DFT results

SevenNet-l3i5 (machine-learned potential) gives CdSc2O4 (P-42m) a shear modulus (VRH average) of 23.45 GPa, a Hill-averaged Young's modulus of 63.47 GPa, an elastic tensor component C11 of 93.54 GPa, an elastic tensor component C12 of 76.74 GPa, an elastic tensor component C13 of 57.56 GPa and an elastic tensor component C33 of 85.80 GPa.
PBEsol predicts that Na3H2At (I4/mmm, #139) (under biaxial strain of -2% in the (001) plane) has a total (electronic + ionic) dielectric constant of 9.6.
HSE12s predicts that Ca2AgCd (Fm-3m) (remark: without LO-TO splitting) has a maximum zone-center phonon frequency (no LO-TO splitting) of 181 cm⁻¹.
PBEsol+SOC predicts that Ni4Mn3Co (P4/mmm, #123) (remark: not the ground state) has an electronic density of states near the Fermi level (within about 0.2 eV) of 1.370 states/eV per atom, a largest local magnetic moment (spin contribution) of 1.740 μ_B and a largest orbital moment magnitude on any atom of 0.080 μ_B.
r²SCAN gives Ti4Ga3Si5 (Cm) (remark: without LO-TO splitting) a maximum zone-center phonon frequency (no LO-TO splitting) of 387 cm⁻¹.
HISS+SOC gives rock-salt GaTe (uniaxially strained by -3% along [111]) an electronic density of states near the Fermi level (within about 0.2 eV) of 0.378 states/eV per atom, an average vF of 11.56 10⁵ m/s, an energy relative to the unstrained structure of -1.025 meV atom⁻¹ and an axial stress under uniaxial loading (tensile positive) of -0.042 GPa.
r²SCAN predicts that Cu2NiBa (R3m, #160) has an average volume per atom of 20.5 Å3/atom.
HISS gives BiNi6V (P4/mmm, #123) (under biaxial strain of -3% in the (001) plane) an average volume per atom of 11.7 Å3/atom.
r²SCAN gives Al3In3P2As4 (P3m1, #156) an average volume per atom of 24.7 Å3/atom.
AM05 predicts that B2 FeSi (P = 6 GPa) has an average volume per atom of 9.9 Å3/atom.
PBEsol gives PtAl (Pmmn) an electronic density of states near the Fermi level (within about 0.2 eV) of 0.403 states/eV per atom and an average vF of 6.310 10⁵ m/s.
PET-OMat-S (machine-learned potential) predicts that BiIr2SbP2 (P21, #4) has a bulk modulus K of 138 GPa.
HISS+SOC gives Cu7Ge (Fm-3m, #225) an average volume per atom of 12.2 Å3/atom.
HSE06 gives CuNb2Ge (P4/mmm, #123) a bulk modulus K of 176 GPa.
HSE06 gives Al3Cu2Ti (P4/mmm, #123) an electronic density of states near the Fermi level (within about 0.2 eV) of 0.259 states/eV per atom.
r2SCAN0 gives B5N3PAs (Imm2, #44) a calculated band gap of 2.11 eV.
HSE06 predicts that Cd4SeTe3 (P4/mmm, #123) has a calculated band gap of 0.00 eV.
r²SCAN gives GaHg2CuS4 (I-4, #82) a ΔHf of -0.48 eV per atom.
PBEsol gives AlPt2Nb (P4/mmm, #123) a bulk modulus K of 229 GPa.
r2SCAN+SOC gives ZnMgGeS4 (I-4, #82) (uniaxially strained by +1.2% along [110]) an average volume per atom of 21.9 Å3/atom.
PET-OMat-S (machine-learned potential) predicts that Ti2AgNiAl2 (P-6m2) has an elastic tensor component C44 of 38.93 GPa, a Poisson's ratio (Voigt–Reuss–Hill average) of 0.317, a longitudinal wave speed cL in a polycrystal of 5.721 km/s, a vt (polycrystal) of 2.959 km/s and a θD from the mean sound velocity of 397.2 K.
PBEsol predicts that In3PdIr2 (P4/mmm, #123) has an electronic density of states near the Fermi level (within about 0.4 eV) of 0.288 states/eV per atom and a frequency of the highest optical mode at Γ in the computed cell of 194.3 cm⁻¹.
HSE06 gives CuRhTe4 (P2/m, #10) (remark: without LO-TO splitting) a maximum zone-center phonon frequency (no LO-TO splitting) of 232 cm⁻¹.
r²SCAN predicts that IrNaF6 (R-3, #148) (uniaxially strained by +3% along [1-100]) (remark: doubtful: two programs disagree under PBEsol) has an average volume per atom of 14.7 Å3/atom.